We ran r²SCAN+U on NiCoFeO₄ in No. 74 and found that its Ni magnetic moment is -1.61 Bohr magnetons, its Co magnetic moment is 0.12 Bohr magnetons and its Fe magnetic moment is 3.71 Bohr magnetons.
When MnRh₆In₅ in No. 65 is calculated with r2SCAN, the Mn magnetic moment is 4.15 Bohr magnetons.
When Na₃Ca₂PdO₆ in No. 12 is calculated with r2SCAN, the Pd magnetic moment is 0.30 Bohr magnetons.
When ScFe₂Si₂ in No. 139 is calculated with r2SCAN, the Sc magnetic moment is 0.04 Bohr magnetons, the Fe magnetic moment is 2.50 Bohr magnetons and the Si magnetic moment is -0.05 Bohr magnetons.